Calculated properties

When a C atom (bonded to 2 C and 2 Co) of intact adsorbed dicobalt hexacarbonyl tert-butylacetylene on fluorinated (-111) surface of monoclinic HfO2 with 18.3 F atoms per nm² (adsorption density 0.76 nm⁻²) is calculated with r2SCAN ΔSCF on r2SCAN+rVV10 geometries (remark: not checked against measurements; the surface is metastable, as it has a lower form; a bond of the surface opens), the initial-state part of the C 1s shift (relative to C bonded to 2 C and 2 Co in gaseous CCTBA) is 0.88 eV.